First-principles data

r2SCAN+rVV10 run on free-standing h-BN monolayer with one B vacancy and one Cl atom on its surface, position: landing site finished: harmonic wavenumber of the guest with the sheet held still (highest mode) = 416 cm-1, harmonic wavenumber of the guest with the sheet held still (2nd highest mode) = 170 cm-1, harmonic wavenumber of the guest with the sheet held still (3rd highest mode) = 111 cm-1
r2SCAN+rVV10 run on Br/graphene (single atom, free-standing sheet, C₆-ring vacancy with its 6 edge atoms replaced by O), at the penetration transition state finished: harmonic wavenumber of the guest with the sheet held still (highest mode) = 135 cm-1, harmonic wavenumber of the guest with the sheet held still (2nd highest mode) = 119 cm-1
r2SCAN+rVV10 run on one HF molecule on free-standing monolayer h-BN with a ten-atom hole (two fused rings) whose 8 rim atoms each carry one H, the relaxed defect's two sides differ, and one is called the upper, at the transition state for passing through finished: harmonic wavenumber of the guest with the sheet held still (highest mode) = 3784 cm-1, harmonic wavenumber of the guest with the sheet held still (2nd highest mode) = 454 cm-1, harmonic wavenumber of the guest with the sheet held still (3rd highest mode) = 192 cm-1, harmonic wavenumber of the guest with the sheet held still (4th highest mode) = 145 cm-1
r2SCAN+rVV10 run on one Ar atom on free-standing monolayer h-BN with a four-atom hole (one N and its three neighbours) whose 6 rim atoms are replaced by O, at the transition state for passing through finished: harmonic wavenumber of the guest with the sheet held still (highest mode) = 246 cm-1, harmonic wavenumber of the guest with the sheet held still (2nd highest mode) = 236 cm-1
r2SCAN+rVV10 run on single Ar atom on a pristine freestanding 1H-MoSe2 monolayer, at the penetration transition state finished: harmonic wavenumber of the guest with the sheet held still (highest mode) = 430 cm-1, harmonic wavenumber of the guest with the sheet held still (2nd highest mode) = 428 cm-1, real wavenumber along the path with the sheet held still = 234 cm-1
r2SCAN+rVV10 run on one H2 molecule on free-standing pristine monolayer InSe, at the penetration transition state finished: harmonic wavenumber of the guest with the sheet held still (highest mode) = 4345 cm-1, harmonic wavenumber of the guest with the sheet held still (2nd highest mode) = 906 cm-1, harmonic wavenumber of the guest with the sheet held still (3rd highest mode) = 904 cm-1, harmonic wavenumber of the guest with the sheet held still (4th highest mode) = 289 cm-1, harmonic wavenumber of the guest with the sheet held still (5th highest mode) = 280 cm-1, imaginary wavenumber along the path with the sheet held still = 478 cm-1
r2SCAN+rVV10 run on one NO molecule on free-standing pristine hexagonal bilayer SiO2, at the transition state for passing through finished: harmonic wavenumber of the guest with the sheet held still (highest mode) = 1989 cm-1, harmonic wavenumber of the guest with the sheet held still (2nd highest mode) = 245 cm-1, harmonic wavenumber of the guest with the sheet held still (3rd highest mode) = 234 cm-1, harmonic wavenumber of the guest with the sheet held still (4th highest mode) = 202 cm-1, harmonic wavenumber of the guest with the sheet held still (5th highest mode) = 127 cm-1, imaginary wavenumber along the path with the sheet held still = 110 cm-1
r2SCAN+rVV10 run on one He atom on free-standing graphene with a ten-atom hole (two fused rings) whose 8 rim atoms each carry one H, at the penetration transition state finished: harmonic wavenumber of the guest with the sheet held still (highest mode) = 261 cm-1, harmonic wavenumber of the guest with the sheet held still (2nd highest mode) = 107 cm-1, imaginary wavenumber along the path with the sheet held still = 108 cm-1
r2SCAN+rVV10 run on one NH3 molecule on free-standing graphene with a ten-atom hole (two fused rings) whose 8 rim atoms each carry one H, at the transition state for passing through finished: harmonic wavenumber of the guest with the sheet held still (7th highest mode) = 275 cm-1, harmonic wavenumber of the guest with the sheet held still (8th highest mode) = 263 cm-1, harmonic wavenumber of the guest with the sheet held still (9th highest mode) = 167 cm-1, harmonic wavenumber of the guest with the sheet held still (10th highest mode) = 137 cm-1, imaginary wavenumber along the path with the sheet held still = 138 cm-1
r2SCAN+rVV10 run on one Se atom on free-standing pristine monolayer h-BN, at the transition state for passing through (remark: bonds of the sheet break open; within the noise) finished: harmonic wavenumber of the guest with the sheet held still (3rd highest mode, negative if imaginary) = -88 cm-1
r2SCAN+rVV10 run on one Br atom on free-standing monolayer h-BN with a divacancy, at the penetration transition state (remark: bonds of the sheet break open; within the noise) finished: harmonic wavenumber of the guest with the sheet held still (3rd highest mode) = 34 cm-1
r2SCAN+rVV10 run on one Ne atom on free-standing pristine monolayer 1T-HfS2, at the penetration transition state (remark: bonds of the sheet break open) finished: harmonic wavenumber of the guest with the sheet held still (highest mode) = 367 cm-1, harmonic wavenumber of the guest with the sheet held still (2nd highest mode) = 228 cm-1, real wavenumber along the path with the sheet held still = 142 cm-1
r2SCAN+rVV10 run on system of one Se atom and an unsupported graphene layer with one vacant C site, position: landing site finished: harmonic wavenumber of the guest with the sheet held still (highest mode) = 298 cm-1, harmonic wavenumber of the guest with the sheet held still (2nd highest mode) = 298 cm-1, harmonic wavenumber of the guest with the sheet held still (3rd highest mode) = 264 cm-1
r2SCAN+rVV10 run on single Cl atom on a pristine freestanding 1H-WS2 monolayer, position: landing site (remark: within the noise) finished: harmonic wavenumber of the guest with the sheet held still (2nd highest mode) = 36 cm-1, harmonic wavenumber of the guest with the sheet held still (3rd highest mode) = 28 cm-1
r2SCAN+rVV10 run on isolated S atom on suspended pristine monolayer h-BN, at the penetration transition state (remark: bonds of the sheet break open) finished: harmonic wavenumber of the guest with the sheet held still (highest mode) = 510 cm-1, harmonic wavenumber of the guest with the sheet held still (2nd highest mode) = 323 cm-1